Calculated properties

compound & case & method & remark & result \\
\hline
CH3CH(CH2)OH(ads) → CH3C(CH2)OH(ads) + H(ads) on the Mo(110) surface & - & rev-vdW-DF2 & not checked against measurements & reaction energy (each species adsorbed separately) -0.54 eV \\
*CHCHC + *O → *CCHC + *OH on Rh(111) & - & optB88-vdW//rev-vdW-DF2 & not checked against measurements & reaction energy (each species adsorbed separately) 0.57 eV \\
the reaction Zr(Cp)* → Zr* + (Cp)* on Si-terminated ZrSi2(021) (axes c < a < b) & - & optB88-vdW//rev-vdW-DF2 & this method puts whole depositions too far uphill & reaction energy (each species adsorbed separately) 1.89 eV \\
H-covered Si(001)-2×1 with unrebonded SB steps & reaction H* + H* → H2(g) (recombinative desorption) at two neighbouring atoms of a step's edge (Si-H and Si-H), 4.73 nm² cell & RPBE//r²SCAN+rVV10 & not checked against measurements & reaction energy (to the separated products) 2.04 eV \\
clean (110) facet of W & reaction Mo(NtBu)2(NMe2)2 → Mo(NtBu)2(NMe2)* + NMe2* (Mo(NtBu)2(NMe2)2 = bis(tert-butylimido)bis(dimethylamido)molybdenum) at a full inhibitor layer of 3-hexyne (bound by hexyne → C6H9* + ½ H2; 3.4 per nm²), A = 1.48 nm² per cell & rev-vdW-DF2//r²SCAN+rVV10 & not checked against measurements; a product has no bond to the surface, and might desorb & reaction energy (from the separated reactants to the adsorbed products) 2.58 eV \\
β-Si3N4(0001) with 6.0 × 10¹⁴ cm⁻² OH and 6.0 × 10¹⁴ cm⁻² NH & reaction O-H* + Ru(chd)(CO)3 → O-Ru(CO)3(chd·H)* (Ru(chd)(CO)3 = tricarbonyl(1,3-cyclohexadiene)ruthenium), A = 1.50 nm² per cell & HSE06-D3(BJ)//r²SCAN+rVV10 & not checked against measurements; the slab has a lower form & reaction energy (from the separated reactants to the adsorbed products) 0.02 eV \\
reaction Ru(EtCp)2* + O* → Ru(EtCp)* + cyclo[C(CH2CH3)(O)CHCHCHCH]* on Ru(10-15) & - & r²SCAN+rVV10//rev-vdW-DF2 & this method puts whole depositions too far uphill & reaction energy (each species adsorbed separately) -1.03 eV \\
amorphous Ta2O5 with 4.7 OH per nm² & reaction O-H* + MoCl5 → O-MoCl4* + HCl at a full inhibitor layer of (dimethylamino)trimethylsilane (bound by SiMe3(NMe2) + H* → SiC3H9* + C2H7N; 3.9 per nm²), less one molecule per cell,, 1.27 nm² cell & rev-vdW-DF2//r²SCAN+rVV10 & not checked against measurements; a product has no bond to the surface, and might desorb; a surface atom is drawn up, over an unknown barrier; one patch of a glass that a learned potential made; the slab has a lower form & reaction energy (from the separated reactants to the separated products) 0.81 eV \\
the reaction cyclo[C(CH2CH3)(SiCl)CHCHCHCH]* → cyclo[C(CH2CH3)(Si)CHCHCHCH]* + Cl* on Si-terminated NiSi2(111) & - & RPBE//rev-vdW-DF2 & not checked against measurements & reaction energy (each species adsorbed separately) -0.04 eV \\
amorphous SiO2 with 4.1 OH per nm² & reaction [C5H9O2]* + Ru(tmm)(CO)3 → [C5H9O2]Ru(tmm)(CO)2* + CO (Ru(tmm)(CO)3 = tricarbonyl(trimethylenemethane)ruthenium) at a full inhibitor layer of pivalic acid (bound by tBuCOOH + OH* → C5H9O2* + H2O; 2.8 per nm²), less one molecule per cell,, 1.45 nm² cell & HSE06-D3(BJ)//r²SCAN+rVV10 & not checked against measurements; one patch of a glass that a learned potential made; the slab has a lower form & reaction energy (from the separated reactants to the adsorbed products) 0.80 eV; reaction energy (from the separated reactants to the separated products) 0.99 eV \\
the reaction HCO* → CO* + H* on Sc/Si-terminated ScSi(010) (axes c < a < b) & - & rev-vdW-DF2 & not checked against measurements; the program warned about an electronic state & reaction energy (each species adsorbed separately) 0.04 eV \\
SiHN(CH3)2* → SiN(CH3)2* + H* on Co/Si-terminated CoSi(100) & - & RPBE//rev-vdW-DF2 & not checked against measurements & reaction energy (each species adsorbed separately) 0.31 eV \\
reaction C6H6* → CHCHCHCHCHCH* on Co(0001) & - & r²SCAN+rVV10//rev-vdW-DF2 & not checked against measurements & reaction energy (each species adsorbed separately) 0.68 eV \\
Ir(111) with 1.0 Br/nm² on the terrace & etch step *Ir + *Br → IrBr(g) (the Ir is an adatom, and takes Br from the terrace), surface area of 1.02 nm² per cell & rev-vdW-DF2//r²SCAN+rVV10 & not checked against measurements; its electronic state is in doubt; the open-shell product is less sure & reaction energy (to the separated products) 5.05 eV \\
N loss from adsorbed MoNF5 to give MoF5* and N* on β-Mo2N(001) with Mo/N termination & - & rev-vdW-DF2 & this method puts whole depositions too far uphill & reaction energy (each species adsorbed separately) -1.45 eV \\
the reaction H2O* + O* → 2 OH* on Ni/Si-terminated NiSi(010) (axes b < a < c) & - & r²SCAN+rVV10//rev-vdW-DF2 & not checked against measurements & reaction energy (each species adsorbed separately) -0.68 eV \\